Simulation summary

Crystal  Symmetry  Case  Theory  P-wave modulus perpendicular to the plane [GPa]
hexagonal MoTe2  P63/mmc  cleavage along the (0001) plane, 2H polytype, cleavage across the 3.52 Å gap between adjacent Te planes  r2SCAN+rVV10  43